DFT results

HSE predicts that the (10-10) surface of NbPdSi [P-62m] (9.2 Å film) (remark: doubtful: it includes the strain energy of another functional's geometry) has a surface energy of 2.1 J/m^2.